DFT results

Formula  Space group  Case  Theory  Remark  Result
dissociative electron capture by gaseous TiCl(OH)3 to give Ti(OH)3 + Cl⁻  -  -  PBE0-D3(BJ)//ωB97X-D3(BJ)  not checked against measurements  thermochemical threshold energy at 0 K 0.67 eV
F on O's site in amorphous In-Ga-Zn oxide (In:Ga:Zn = 2:1:3)  -  at an O site originally bonded to Zn at 1.85 Å, Zn at 2.10 Å, In at 2.15 Å, Fermi level at the conduction band minimum, against ½F2 and ½O2  HSE06 (relaxed in HSE06)  a learned potential made the glass; not checked against measurements; one site in one model; includes a lasting rearrangement of the glass  formation energy (charge -1) 0.46 eV
splitting of SiF3CH3* into co-products CH3* and SiF3* on the (110) face of molybdenum  -  -  harmonic transition-state theory on optB88-vdW//rev-vdW-DF2  the same calculation in rev-vdW-DF2 missed its lab check on barriers; the saddle is mainly another motion than the bond's breaking  log10 of the forward rate constant in s⁻¹ (200 °C) 5.7; log10 of the forward rate constant in s⁻¹ (300 °C) 6.6; log10 of the forward rate constant in s⁻¹ (400 °C) 7.2; log10 of the backward rate constant in s⁻¹ (300 °C, per site at unit coverages) -0.7; log10 of the reaction probability per collision from the gas (300 °C) -5.5
unimolecular decomposition of PbH3(g) to PbH2(g) and H(g)  -  -  CCSD(T)//ωB97X-D3(BJ)  not checked against measurements  bond dissociation energy at 0 K 1.30 eV
TS1 for aqueous H3PO4-assisted Si–O hydrolysis of the SiO2 model cluster Si(OSiH3)2(OCH3)-OSiH3  -  3 further explicit waters, etchant at 1 mol/L, associative path; at this point: Si-O forms  ωB97M-V/SMD//B3LYP-D4  -  Si-O Wiberg bond order (bond to the leaving group) 0.63; intrinsic atomic orbital charge on the central Si 1.88 e; intrinsic atomic orbital charge on the leaving O -1.00 e; Si-O Wiberg bond order (forming bond) 0.19
gas-phase reaction Al(CH3CH(CH2)CH3)Br2 → AlHBr2 + CH3C(CH2)CH3  -  -  PBE0-D3(BJ)  the same calculation in ωB97M-V missed its lab check on main-group barriers; the saddle lies below the separated products  activation enthalpy at 298 K (one step) 108.4 kJ/mol; activation entropy at 298 K and 1 bar (one step) -23 J/(mol K)
wurtzite Al0.67Sc0.33N with Ca on 6.25% of the cation sites and compensating vacancies on 2.08% of the N sites  -  stress-free, one quasi-random Al29Sc16Ca3N47 cell, single domain  DFT (r2SCAN)  the same calculation in r2SCAN+rVV10 missed its lab check  piezoelectric constant d33 21.8 pm/V; piezoelectric constant d31 -8.0 pm/V; piezoelectric constant d15 -3.3 pm/V; piezoelectric constant d33,f of a clamped film (along c) 12.19 pm/V
Ti2AlN  P63/mmc  H trapped at a vacancy of N, H next to 6 Ti  r2SCAN+rVV10 on rescaled r2SCAN geometries  not checked against measurements  binding energy of interstitial H to the vacancy (positive if they attract, without zero-point energy) 0.95 eV; binding energy of interstitial H to the vacancy (positive if they attract, with zero-point energy from r2SCAN) 0.98 eV